Relaxed structures from a DFT study of interstitial He at the intrinsic stacking fault on (111) in Pt (Fm-3m)

They can include metastable forms and reference structures, such as a clean host or a free molecule. Learned potentials proposed many of the starting structures, and made any amorphous part.

A guest at one site (HePt132), relaxed in r2SCAN with the slip held:
133
Lattice="8.3613 -4.8274 0 0 9.6548 0 0 0 25.1164" pbc="T T T"
Pt 5.575 -3.219 2.222
Pt 1.391 -0.803 2.222
Pt 4.179 -0.805 2.223
Pt 6.968 -0.806 2.223
Pt 0 1.607 2.222
Pt 2.786 1.609 2.22
Pt 5.575 1.611 2.223
Pt 1.392 4.021 2.223
Pt 4.183 4.023 2.223
Pt 6.971 4.025 2.222
Pt 0 6.438 2.222
Pt 2.786 6.438 2.223
Pt 6.971 -4.024 4.501
Pt 2.786 -1.609 4.492
Pt 5.573 -1.609 4.491
Pt 1.39 0.803 4.499
Pt 4.181 0.805 4.489
Pt 6.968 0.804 4.491
Pt -0.001 3.217 4.492
Pt 2.788 3.219 4.489
Pt 5.577 3.22 4.492
Pt 1.393 5.63 4.491
Pt 4.18 5.632 4.491
Pt 0.001 8.049 4.501
Pt 4.188 2.418 6.75
Pt 6.969 -2.416 6.759
Pt 0.001 0.001 6.799
Pt 2.784 -0.002 6.756
Pt 5.573 0.001 6.765
Pt 8.36 -0.007 6.756
Pt 1.39 2.412 6.756
Pt 6.97 2.419 6.761
Pt 2.787 4.826 6.765
Pt 5.58 4.827 6.761
Pt 1.392 7.243 6.759
Pt 4.174 7.243 6.756
Pt 6.956 -0.853 9.032
Pt 4.142 -0.775 9.032
Pt 8.36 1.55 8.995
Pt 2.842 1.641 8.983
Pt 5.62 1.625 9.029
Pt 1.4 3.975 9.032
Pt 4.217 4.055 9.029
Pt 2.739 6.451 9.032
Pt 5.522 6.465 8.995
Pt 1.374 -0.792 9.068
Pt 0.001 1.586 9.068
Pt 6.993 4.038 9.076
Pt 5.37 -1.526 11.345
Pt 6.997 0.578 11.345
Pt 4.369 0.937 11.343
Pt 1.765 1.019 11.332
Pt 8.346 2.823 11.337
Pt 2.996 3.315 11.343
Pt 1.363 5.414 11.345
Pt 3.999 5.771 11.345
Pt 6.618 5.817 11.337
Pt 8.36 -1.798 11.356
He 0.066 0.038 11.444
Pt 5.722 3.304 11.352
Pt 2.623 8.139 11.356
Pt 5.562 -3.211 13.721
Pt 1.387 -0.802 13.685
Pt 4.163 -0.795 13.694
Pt 6.964 -0.822 13.695
Pt -0.001 1.602 13.685
Pt 2.798 1.616 13.727
Pt 5.59 1.619 13.695
Pt 1.392 4.003 13.694
Pt 4.197 4.032 13.695
Pt 6.983 4.032 13.669
Pt 0 6.423 13.721
Pt 2.77 6.442 13.695
Pt 2.793 -1.613 16.003
Pt 5.576 -1.61 15.999
Pt 1.387 0.801 15.992
Pt 4.181 0.803 16
Pt 6.966 0.806 15.999
Pt 0 3.225 16.003
Pt 2.785 3.219 16
Pt 5.57 3.216 15.997
Pt 8.36 3.226 15.988
Pt 1.394 5.634 15.999
Pt 4.181 5.63 15.999
Pt 6.974 5.627 15.988
Pt 4.186 -2.417 18.264
Pt 6.97 -2.414 18.26
Pt 0 0 18.256
Pt 2.787 -0.002 18.26
Pt 5.574 -0.001 18.261
Pt 1.392 2.415 18.26
Pt 4.176 2.411 18.264
Pt 6.966 2.415 18.258
Pt 0 4.833 18.264
Pt 2.787 4.828 18.261
Pt 5.575 4.825 18.258
Pt 1.395 7.243 18.26
Pt 5.573 -3.218 20.525
Pt 1.394 -0.805 20.524
Pt 4.18 -0.804 20.53
Pt 6.967 -0.806 20.53
Pt 0 1.609 20.524
Pt 2.788 1.61 20.526
Pt 5.575 1.609 20.529
Pt 1.394 4.022 20.53
Pt 4.181 4.024 20.529
Pt 6.967 4.023 20.523
Pt 0 6.435 20.525
Pt 2.786 6.437 20.53
Pt 6.967 -4.022 22.793
Pt 2.786 -1.608 22.799
Pt 5.572 -1.609 22.8
Pt 1.395 0.805 22.793
Pt 4.182 0.806 22.8
Pt 6.968 0.803 22.799
Pt 0 3.217 22.799
Pt 2.789 3.219 22.8
Pt 5.576 3.219 22.798
Pt 1.393 5.63 22.8
Pt 4.18 5.633 22.799
Pt 0 8.045 22.793
Pt 4.178 -2.412 25.07
Pt 6.966 -2.415 25.068
Pt 0 0 25.062
Pt 2.787 0.002 25.067
Pt 5.574 0 25.071
Pt 1.395 2.413 25.067
Pt 4.184 2.415 25.069
Pt 6.969 2.413 25.067
Pt 0 4.824 25.07
Pt 2.787 4.827 25.071
Pt 5.575 4.829 25.067
Pt 1.392 7.24 25.068

A guest at one site (HePt132), relaxed in r2SCAN with the slip held:
133
Lattice="8.3613 -4.8274 0 0 9.6548 0 0 0 25.1164" pbc="T T T"
Pt 5.574 -3.218 2.223
Pt 1.393 -0.804 2.229
Pt 4.181 -0.804 2.229
Pt 6.969 -0.805 2.225
Pt 0.001 1.608 2.229
Pt 2.787 1.609 2.238
Pt 5.573 1.608 2.229
Pt 1.395 4.022 2.229
Pt 4.18 4.022 2.229
Pt 6.967 4.023 2.225
Pt 0 6.437 2.223
Pt 2.787 6.437 2.225
Pt 6.967 -4.022 4.493
Pt 5.575 -1.61 4.493
Pt 8.36 -1.608 4.495
Pt 1.393 0.804 4.5
Pt 4.181 0.804 4.5
Pt 6.968 0.805 4.493
Pt 2.787 3.218 4.5
Pt 5.576 3.22 4.495
Pt 1.393 5.633 4.493
Pt 4.182 5.633 4.493
Pt 0 8.045 4.493
Pt 2.787 8.043 4.494
Pt 4.179 -2.406 6.757
Pt 6.976 -2.415 6.758
Pt 2.787 0.022 6.772
Pt 5.577 -0.002 6.754
Pt 1.414 2.402 6.773
Pt 4.16 2.402 6.773
Pt 6.959 2.412 6.758
Pt 0.005 4.822 6.757
Pt 2.787 4.831 6.752
Pt 5.57 4.822 6.757
Pt 8.359 4.826 6.754
Pt 1.396 7.249 6.757
Pt 5.576 -3.218 9.012
Pt 8.352 -3.216 9.007
Pt 4.184 -0.817 9.005
Pt 6.979 -0.811 9.023
Pt 5.584 1.612 9.007
Pt 8.36 1.61 9.012
Pt 1.384 4.033 9.003
Pt 4.19 4.033 9.003
Pt 6.956 4.016 9.023
Pt 2.787 6.45 9.022
Pt 1.391 8.838 9.005
Pt 2.787 1.609 9.208
Pt 2.787 3.63 11.244
Pt 5.798 -1.702 11.346
Pt 2.787 -1.426 11.342
Pt 1.056 0.602 11.251
Pt 4.519 0.602 11.251
Pt 7.155 0.658 11.345
Pt 0.164 3.123 11.341
Pt 5.41 3.123 11.341
Pt 8.138 3.125 11.346
Pt 6.781 5.486 11.345
Pt 1.421 5.872 11.344
Pt 4.154 5.872 11.344
He 2.787 1.662 12.132
Pt 5.574 -3.216 13.684
Pt 1.408 -0.777 13.676
Pt 4.167 -0.777 13.676
Pt 6.973 -0.803 13.693
Pt 0.033 1.61 13.675
Pt 5.542 1.61 13.675
Pt 1.412 3.995 13.676
Pt 4.163 3.995 13.676
Pt 6.963 4.024 13.693
Pt 0 6.439 13.684
Pt 2.787 6.439 13.692
Pt 2.787 1.597 14.087
Pt 2.787 -1.588 15.994
Pt 5.597 -1.621 15.981
Pt 6.99 0.792 15.981
Pt 0.019 3.208 15.993
Pt 5.555 3.208 15.993
Pt 8.339 3.206 15.981
Pt 6.946 5.62 15.981
Pt 1.394 5.657 15.981
Pt 4.181 5.657 15.981
Pt 1.335 0.771 16.113
Pt 4.239 0.771 16.113
Pt 2.787 3.285 16.109
Pt 4.189 -2.393 18.259
Pt 6.982 -2.431 18.259
Pt 2.787 0 18.317
Pt 5.609 -0.02 18.283
Pt 1.394 2.414 18.316
Pt 4.18 2.414 18.316
Pt 6.954 2.396 18.259
Pt 0.022 4.824 18.259
Pt 5.553 4.824 18.259
Pt 8.327 4.807 18.283
Pt 2.787 4.867 18.282
Pt 1.386 7.261 18.259
Pt 5.574 -3.218 20.527
Pt 8.357 -3.226 20.55
Pt 4.19 -0.805 20.55
Pt 6.982 -0.813 20.533
Pt 5.579 1.601 20.55
Pt 1.398 4.03 20.549
Pt 4.176 4.03 20.549
Pt 6.954 4.014 20.533
Pt 0 6.436 20.527
Pt 2.787 6.453 20.533
Pt 1.385 8.85 20.55
Pt 2.787 1.609 20.575
Pt 2.787 -1.605 22.813
Pt 5.58 -1.61 22.805
Pt 1.391 0.803 22.822
Pt 4.184 0.803 22.822
Pt 6.972 0.801 22.804
Pt 0.004 3.216 22.813
Pt 2.787 3.222 22.822
Pt 5.571 3.216 22.813
Pt 8.356 3.217 22.805
Pt 1.395 5.638 22.804
Pt 4.179 5.638 22.804
Pt 6.964 5.628 22.804
Pt 4.182 -2.41 25.074
Pt 6.97 -2.417 25.074
Pt 2.787 0.002 25.085
Pt 5.579 -0.003 25.077
Pt 1.395 2.413 25.085
Pt 4.179 2.413 25.085
Pt 6.965 2.411 25.074
Pt 0.004 4.827 25.074
Pt 2.787 4.833 25.077
Pt 5.571 4.827 25.074
Pt 8.357 4.825 25.077
Pt 1.392 7.245 25.074

A guest at one site (HePt132), relaxed in r2SCAN with the slip held:
133
Lattice="8.3613 -4.8274 0 0 9.6548 0 0 0 25.1164" pbc="T T T"
Pt 5.574 -3.218 2.224
Pt 1.394 -0.805 2.229
Pt 4.181 -0.805 2.223
Pt 6.968 -0.804 2.223
Pt 0 1.61 2.229
Pt 2.787 1.609 2.224
Pt 5.573 1.609 2.223
Pt 1.393 4.024 2.223
Pt 4.18 4.022 2.223
Pt 6.967 4.022 2.229
Pt 0 6.437 2.224
Pt 2.788 6.436 2.223
Pt 6.967 -4.022 4.499
Pt 2.787 -1.609 4.497
Pt 5.574 -1.609 4.494
Pt 1.394 0.805 4.499
Pt 4.181 0.804 4.494
Pt 6.967 0.805 4.494
Pt 0 3.219 4.497
Pt 2.787 3.219 4.494
Pt 5.574 3.218 4.497
Pt 1.394 5.632 4.494
Pt 4.18 5.631 4.494
Pt 0 8.045 4.499
Pt 4.175 -2.411 6.759
Pt 6.966 -2.415 6.764
Pt 0 0 6.768
Pt 2.786 0.002 6.763
Pt 5.574 0 6.762
Pt 1.395 2.412 6.763
Pt 4.186 2.417 6.758
Pt 6.97 2.413 6.764
Pt 0 4.821 6.759
Pt 2.787 4.827 6.762
Pt 5.575 4.83 6.764
Pt 1.391 7.24 6.764
Pt 5.569 -3.215 9.023
Pt 1.387 -0.801 9.034
Pt 4.18 -0.803 9.023
Pt 6.967 -0.805 9.023
Pt 0 1.602 9.034
Pt 2.793 1.613 9.022
Pt 5.576 1.609 9.023
Pt 1.394 4.022 9.023
Pt 4.181 4.024 9.023
Pt 6.975 4.027 9.036
Pt 0 6.431 9.023
Pt 2.786 6.436 9.023
Pt 6.979 -4.03 11.346
Pt 2.802 -1.618 11.297
Pt 5.593 -1.62 11.329
Pt 1.385 0.8 11.341
Pt 4.164 0.792 11.329
Pt 6.965 0.825 11.328
Pt 0 3.236 11.297
Pt 2.768 3.21 11.329
Pt 5.559 3.209 11.299
Pt 4.197 5.619 11.328
Pt 1.394 5.654 11.329
Pt 0 8.059 11.346
He 0.019 0.011 13.59
Pt 5.732 -3.309 13.669
Pt 8.356 -2.807 13.683
Pt 4.363 -0.939 13.678
Pt 6.994 -0.576 13.679
Pt 2.625 1.515 13.668
Pt 5.365 1.522 13.678
Pt 6.62 3.822 13.682
Pt 4.001 3.886 13.678
Pt 1.368 4.248 13.678
Pt 2.998 6.345 13.679
Pt 0 6.618 13.669
Pt 1.747 8.64 13.683
Pt 6.99 -4.035 15.952
Pt 2.838 -1.639 16.032
Pt 5.619 -1.626 15.992
Pt 1.373 0.793 15.954
Pt 4.144 0.773 15.991
Pt 6.958 0.852 15.993
Pt 2.741 3.202 15.991
Pt 5.524 3.189 16.028
Pt 0 3.278 16.032
Pt 4.217 5.6 15.993
Pt 1.402 5.679 15.992
Pt 0 8.072 15.952
Pt 0 0 18.224
Pt 4.188 -2.418 18.27
Pt 6.969 -2.417 18.265
Pt 2.784 0 18.265
Pt 5.574 0 18.257
Pt 1.392 2.411 18.265
Pt 4.174 2.41 18.267
Pt 6.97 2.417 18.264
Pt -0.001 4.836 18.27
Pt 2.787 4.828 18.257
Pt 5.578 4.828 18.264
Pt 1.391 7.244 18.265
Pt 5.576 -3.22 20.531
Pt 1.391 -0.803 20.523
Pt 4.182 -0.806 20.532
Pt 6.968 -0.803 20.533
Pt 0 1.606 20.523
Pt 2.785 1.608 20.531
Pt 5.573 1.609 20.532
Pt 1.393 4.025 20.532
Pt 4.179 4.022 20.532
Pt 6.971 4.025 20.522
Pt 0 6.439 20.531
Pt 2.788 6.436 20.533
Pt 6.97 -4.024 22.801
Pt 2.787 -1.609 22.802
Pt 5.576 -1.611 22.8
Pt 1.391 0.803 22.801
Pt 4.178 0.804 22.8
Pt 6.968 0.807 22.8
Pt 0 3.218 22.802
Pt 2.785 3.217 22.8
Pt 5.574 3.218 22.801
Pt 1.393 5.634 22.8
Pt 4.183 5.631 22.8
Pt 0 8.049 22.801
Pt 4.183 -2.415 25.07
Pt 6.969 -2.413 25.072
Pt 0 0 25.077
Pt 2.787 -0.002 25.071
Pt 5.574 0 25.068
Pt 1.392 2.414 25.071
Pt 4.178 2.412 25.069
Pt 6.966 2.415 25.072
Pt 0 4.83 25.07
Pt 2.787 4.827 25.068
Pt 5.574 4.826 25.072
Pt 1.395 7.242 25.072

A guest at one site (HePt132), relaxed in r2SCAN with the slip held:
133
Lattice="8.3613 -4.8274 0 0 9.6548 0 0 0 25.1164" pbc="T T T"
Pt 5.569 -3.209 2.221
Pt 1.395 -0.806 2.205
Pt 4.176 -0.802 2.218
Pt 6.957 -0.805 2.221
Pt 0.003 1.608 2.203
Pt 2.789 1.609 2.205
Pt 5.578 1.617 2.219
Pt 1.393 4.017 2.208
Pt 4.191 4.028 2.215
Pt 6.972 4.026 2.208
Pt 0.001 6.425 2.215
Pt 2.783 6.429 2.219
Pt 6.956 -4.007 4.465
Pt 5.559 -1.6 4.512
Pt 8.342 -1.607 4.465
Pt 1.396 0.803 4.472
Pt 4.19 0.819 4.475
Pt 6.964 0.8 4.502
Pt 2.812 3.227 4.458
Pt 5.591 3.229 4.5
Pt 1.393 5.611 4.5
Pt 4.182 5.637 4.502
Pt 0.005 8.02 4.458
Pt 2.779 8.03 4.475
Pt 2.806 -0.011 6.711
Pt 1.399 2.454 6.674
Pt 8.329 4.803 6.674
Pt 6.966 -2.413 6.785
Pt 5.558 0.02 6.777
Pt 8.349 -0.026 6.775
Pt 4.193 2.423 6.766
Pt 6.992 2.412 6.769
Pt 2.8 4.807 6.769
Pt 5.59 4.851 6.775
Pt 1.392 7.225 6.766
Pt 4.155 7.245 6.777
He 1.309 0.853 8.343
Pt 4.097 -0.756 9.038
Pt 1.392 3.89 9.026
Pt 7.081 4.09 9.026
Pt 6.852 -0.731 9.068
Pt 3.037 1.727 9.134
Pt 5.687 1.687 9.058
Pt 4.289 4.07 9.057
Pt 0.013 6.319 9.057
Pt 2.776 6.3 9.058
Pt 5.452 6.5 9.068
Pt 1.416 8.574 9.134
Pt 8.074 -3.053 9.194
Pt 1.392 0.805 11.219
Pt 2.817 -1.608 11.399
Pt 5.592 -1.62 11.379
Pt 4.195 0.778 11.399
Pt 6.97 0.811 11.4
Pt 2.77 3.234 11.389
Pt 5.557 3.206 11.366
Pt 8.339 3.225 11.389
Pt 0.016 3.252 11.423
Pt 4.176 5.626 11.4
Pt 6.946 5.6 11.423
Pt 1.395 5.653 11.366
Pt 5.575 -3.214 13.722
Pt 1.392 -0.796 13.682
Pt 4.181 -0.805 13.712
Pt 6.965 -0.807 13.722
Pt 0.012 1.602 13.692
Pt 2.779 1.606 13.682
Pt 5.57 1.611 13.713
Pt 1.397 4.028 13.71
Pt 4.183 4.021 13.71
Pt 6.965 4.017 13.71
Pt 0.003 6.435 13.71
Pt 2.784 6.439 13.713
Pt 6.969 -4.021 15.998
Pt 5.57 -1.607 16.007
Pt 1.396 0.803 15.976
Pt 4.181 0.807 15.995
Pt 6.967 0.806 16.007
Pt -0.001 3.217 15.998
Pt 2.789 3.217 15.993
Pt 5.577 3.221 16.001
Pt 1.392 5.628 16.001
Pt 4.179 5.632 16.007
Pt 0.002 8.044 15.993
Pt 2.785 8.044 15.995
Pt 0.003 0.001 18.247
Pt 2.785 0.001 18.247
Pt 1.394 2.41 18.247
Pt 4.178 -2.413 18.263
Pt 6.967 -2.413 18.259
Pt 5.572 0.002 18.263
Pt 8.36 -0.003 18.262
Pt 4.182 2.415 18.254
Pt 6.97 2.416 18.26
Pt 2.786 4.824 18.26
Pt 5.576 4.83 18.262
Pt 1.393 7.239 18.254
Pt 5.573 -3.217 20.527
Pt 1.394 -0.805 20.514
Pt 4.179 -0.803 20.524
Pt 6.966 -0.805 20.527
Pt 0.001 1.609 20.516
Pt 2.788 1.609 20.514
Pt 5.575 1.611 20.524
Pt 1.393 4.02 20.521
Pt 4.182 4.023 20.523
Pt 6.97 4.025 20.521
Pt 0 6.435 20.523
Pt 2.786 6.434 20.524
Pt 6.967 -4.021 22.791
Pt 5.571 -1.607 22.798
Pt 8.359 -1.61 22.791
Pt 1.395 0.804 22.783
Pt 4.182 0.806 22.79
Pt 6.967 0.805 22.797
Pt 2.789 3.218 22.788
Pt 5.578 3.221 22.793
Pt 1.393 5.627 22.793
Pt 4.18 5.632 22.797
Pt 0.001 8.044 22.788
Pt 2.786 8.044 22.79
Pt 4.179 -2.413 25.069
Pt 6.966 -2.413 25.061
Pt 0.002 0 25.052
Pt 2.788 -0.001 25.054
Pt 5.573 0.001 25.069
Pt 8.36 -0.002 25.065
Pt 1.395 2.412 25.052
Pt 4.183 2.415 25.058
Pt 6.968 2.414 25.063
Pt 2.787 4.827 25.063
Pt 5.575 4.829 25.065
Pt 1.393 7.238 25.058

A guest at one site (HePt132), relaxed in r2SCAN with the slip held:
133
Lattice="8.3613 -4.8274 0 0 9.6548 0 0 0 25.1164" pbc="T T T"
He 1.358 0.893 1.076
Pt 4.142 -0.78 2.236
Pt 6.935 -0.777 2.249
Pt 5.622 1.63 2.249
Pt 1.393 3.949 2.221
Pt 4.212 4.044 2.246
Pt 7.014 4.053 2.232
Pt 0.004 6.399 2.243
Pt 2.785 6.394 2.244
Pt 5.524 6.454 2.251
Pt 1.399 8.728 2.338
Pt 8.214 -3.146 2.392
Pt 2.923 1.669 2.37
Pt 5.577 -1.611 4.531
Pt 1.394 0.803 4.503
Pt 6.975 0.809 4.543
Pt 5.572 3.217 4.527
Pt 1.394 5.632 4.519
Pt 4.172 5.63 4.543
Pt 2.805 -1.62 4.558
Pt 8.359 -1.583 4.578
Pt 4.211 0.792 4.574
Pt 2.786 3.237 4.568
Pt 8.347 3.212 4.556
Pt 6.935 5.619 4.583
Pt 4.184 -2.412 6.811
Pt 6.967 -2.413 6.824
Pt 0.008 0.003 6.811
Pt 2.782 0.002 6.809
Pt 5.579 -0.004 6.814
Pt 1.394 2.402 6.814
Pt 4.181 2.413 6.818
Pt 6.965 2.419 6.809
Pt 0.006 4.833 6.812
Pt 2.78 4.829 6.81
Pt 5.569 4.822 6.815
Pt 1.394 7.243 6.809
Pt 5.572 -3.217 9.072
Pt 1.394 -0.806 9.071
Pt 4.181 -0.804 9.072
Pt 6.967 -0.803 9.072
Pt 0 1.608 9.076
Pt 2.788 1.608 9.074
Pt 5.576 1.611 9.07
Pt 1.393 4.022 9.072
Pt 4.18 4.023 9.07
Pt 6.968 4.024 9.073
Pt 0.001 6.437 9.067
Pt 2.786 6.436 9.067
Pt 2.789 -1.609 11.361
Pt 5.576 -1.61 11.364
Pt 1.394 0.804 11.36
Pt 4.182 0.804 11.362
Pt 6.968 0.805 11.362
Pt 0.001 3.219 11.363
Pt 2.786 3.219 11.362
Pt 5.573 3.218 11.363
Pt 8.36 3.218 11.361
Pt 1.394 5.634 11.36
Pt 4.18 5.632 11.362
Pt 6.967 5.631 11.363
Pt 5.575 -3.218 13.686
Pt 1.393 -0.804 13.682
Pt 4.18 -0.805 13.685
Pt 6.968 -0.806 13.685
Pt 0.002 1.608 13.681
Pt 2.786 1.608 13.681
Pt 5.573 1.609 13.685
Pt 1.394 4.024 13.683
Pt 4.181 4.022 13.684
Pt 6.968 4.022 13.685
Pt 0.001 6.437 13.683
Pt 2.786 6.437 13.684
Pt 6.968 -4.022 15.975
Pt 5.572 -1.607 15.976
Pt 8.36 -1.609 15.973
Pt 1.394 0.804 15.973
Pt 4.181 0.806 15.976
Pt 6.967 0.805 15.975
Pt 2.788 3.218 15.973
Pt 5.576 3.22 15.975
Pt 1.393 5.63 15.973
Pt 4.181 5.633 15.975
Pt 0 8.044 15.975
Pt 2.787 8.044 15.976
Pt 4.183 -2.414 18.238
Pt 6.968 -2.413 18.232
Pt 0.001 -0.001 18.231
Pt 2.787 -0.001 18.232
Pt 5.574 0 18.238
Pt 8.36 0.002 18.233
Pt 1.394 2.412 18.228
Pt 4.181 2.414 18.232
Pt 6.965 2.413 18.236
Pt 2.788 4.83 18.232
Pt 5.574 4.827 18.236
Pt 1.394 7.24 18.232
Pt 5.578 -3.212 20.501
Pt 1.394 -0.798 20.503
Pt 4.179 -0.804 20.5
Pt 6.961 -0.806 20.497
Pt 0.011 1.602 20.498
Pt 2.778 1.603 20.499
Pt 5.57 1.614 20.501
Pt 1.394 4.024 20.485
Pt 4.188 4.023 20.496
Pt 6.969 4.023 20.495
Pt 0.001 6.432 20.497
Pt 2.785 6.435 20.499
Pt 8.338 -1.591 22.734
Pt 2.814 3.24 22.731
Pt 8.357 3.188 22.745
Pt 6.954 -4.014 22.752
Pt 5.576 -1.61 22.794
Pt 1.394 0.803 22.826
Pt 4.192 0.813 22.759
Pt 6.959 0.802 22.77
Pt 5.574 3.218 22.79
Pt 1.394 5.631 22.783
Pt 4.188 5.636 22.77
Pt 2.789 8.022 22.755
Pt 1.401 2.601 24.918
Pt 2.905 -0.08 24.975
Pt 8.232 4.733 24.956
Pt 7.039 -2.453 25.094
Pt 4.23 -2.439 25.07
Pt 5.612 -0.028 25.071
Pt 8.352 0.056 25.064
Pt 4.119 2.381 25.087
Pt 6.916 2.38 25.067
Pt 5.535 4.803 25.069
Pt 2.797 4.889 25.063
Pt 1.392 7.294 25.079

A guest at one site (HePt132), relaxed in r2SCAN with the slip held:
133
Lattice="8.3613 -4.8274 0 0 9.6548 0 0 0 25.1164" pbc="T T T"
Pt 8.343 -4.816 0.403
Pt 5.59 -3.227 2.245
Pt 4.198 -0.815 2.234
Pt 6.97 -0.784 2.235
Pt 2.77 1.599 2.244
Pt 5.558 1.601 2.235
Pt 1.393 4.042 2.235
Pt 4.164 4.011 2.235
Pt 2.805 6.427 2.234
Pt 0 6.457 2.244
Pt 8.36 -3.152 2.4
Pt 1.451 -0.838 2.389
Pt 6.91 3.991 2.4
Pt 5.595 -1.611 4.52
Pt 4.168 0.788 4.519
Pt 6.96 0.826 4.52
Pt 2.765 3.215 4.52
Pt 4.193 5.615 4.52
Pt 1.402 5.652 4.519
Pt 6.965 -4.021 4.599
Pt 2.828 -1.632 4.551
Pt 1.397 0.804 4.595
Pt 5.533 3.195 4.553
Pt 0 3.266 4.553
Pt 0.002 8.043 4.595
Pt 4.201 -2.425 6.798
Pt 6.974 -2.402 6.817
Pt 2.794 -0.011 6.816
Pt 5.574 0.001 6.788
Pt 1.387 2.425 6.816
Pt 4.16 2.402 6.799
Pt 6.955 2.414 6.816
Pt 2.787 4.827 6.788
Pt 5.567 4.817 6.817
Pt 0 4.852 6.799
Pt 1.406 7.241 6.816
Pt 0 0 6.85
Pt 5.579 -3.221 9.068
Pt 1.399 -0.807 9.079
Pt 4.187 -0.81 9.058
Pt 6.969 -0.796 9.058
Pt 0 1.615 9.079
Pt 2.782 1.606 9.069
Pt 5.567 1.606 9.058
Pt 1.392 4.031 9.058
Pt 4.174 4.018 9.058
Pt 6.963 4.02 9.079
Pt 0 6.443 9.069
Pt 2.795 6.434 9.058
Pt 6.968 -4.023 11.361
Pt 2.79 -1.611 11.353
Pt 5.576 -1.609 11.351
Pt 1.393 0.804 11.361
Pt 4.18 0.803 11.351
Pt 6.967 0.807 11.351
Pt 0 3.222 11.353
Pt 2.785 3.218 11.351
Pt 5.571 3.217 11.353
Pt 1.395 5.634 11.351
Pt 4.182 5.63 11.351
Pt 0 8.047 11.361
Pt 5.572 -3.217 13.673
Pt 1.394 -0.804 13.674
Pt 4.18 -0.803 13.671
Pt 6.967 -0.806 13.671
Pt 0 1.608 13.674
Pt 2.789 1.61 13.673
Pt 5.576 1.61 13.671
Pt 1.394 4.021 13.671
Pt 4.182 4.025 13.671
Pt 6.969 4.024 13.674
Pt 0 6.435 13.673
Pt 2.786 6.437 13.671
Pt 6.966 -4.021 15.956
Pt 2.787 -1.609 15.961
Pt 5.571 -1.607 15.962
Pt 1.396 0.806 15.956
Pt 4.184 0.806 15.962
Pt 6.967 0.801 15.961
Pt 0 3.218 15.96
Pt 2.79 3.221 15.961
Pt 5.575 3.219 15.96
Pt 1.394 5.629 15.962
Pt 4.177 5.634 15.962
Pt 0 8.043 15.956
Pt 4.156 -2.399 18.216
Pt 6.962 -2.42 18.212
Pt 0.001 0 18.205
Pt 2.785 0.009 18.212
Pt 5.574 0 18.231
Pt 1.399 2.408 18.211
Pt 4.206 2.429 18.215
Pt 6.976 2.412 18.211
Pt 0 4.799 18.215
Pt 2.787 4.828 18.231
Pt 5.577 4.836 18.212
Pt 1.385 7.239 18.212
Pt 5.491 -3.17 20.436
Pt 2.876 1.661 20.432
Pt -0.001 6.334 20.432
Pt 8.36 -3.233 20.473
Pt 6.949 -0.855 20.499
Pt 1.379 -0.796 20.474
Pt 4.147 -0.764 20.501
Pt 5.626 1.617 20.5
Pt 1.413 3.974 20.5
Pt 6.98 4.032 20.473
Pt 4.215 4.065 20.499
Pt 2.736 6.446 20.501
Pt 6.784 -3.917 22.644
Pt 1.584 0.926 22.627
Pt 8.352 2.993 22.627
Pt 2.721 -1.571 22.781
Pt 5.497 -1.57 22.791
Pt 6.968 0.711 22.791
Pt 4.255 0.848 22.792
Pt 0.001 3.15 22.782
Pt 2.868 3.265 22.791
Pt 5.634 3.252 22.782
Pt 1.394 5.547 22.792
Pt 4.109 5.68 22.791
He 0.053 -0.03 23.679
Pt 4.158 -2.4 25.072
Pt 6.969 -2.441 25.067
Pt 2.759 0.013 25.067
Pt 5.578 -0.002 25.084
Pt 1.395 2.381 25.067
Pt 4.205 2.422 25.073
Pt 6.997 2.429 25.067
Pt 0.006 4.802 25.073
Pt 2.791 4.825 25.084
Pt 5.599 4.84 25.067
Pt 1.368 7.259 25.067
